First-principles data

At the r²SCAN level, MnAl2O5 (Cc) shows a largest local moment of 2.42 μ_B, a μ_0M_s of 0.49 T and an energy advantage of parallel spin alignment over the best alternative arrangement of 1 meV per magnetic atom.